Simulation summary

a-In–Ga–Zn–O with cation ratio In:Ga:Zn = 5:1:6, O atom (bonded to 1 In and 3 Zn; 3.66 Å from the defect) at interstitial H (charge -1; as a hydroxyl; nearest metals Zn at 2.6 Å, In at 2.7 Å, Ga at 2.8 Å, Zn at 2.8 Å and In at 2.8 Å)
functional: HSE06 on r2SCAN geometries
remark: such values missed their lab check; a learned potential made the glass; it may ionize in a larger cell; metals trap two of the electrons, and in HSE06 such forms are almost never as stable as charge +1
¹⁷O quadrupole coupling C_Q (eQV_zz/h): 3.73 MHz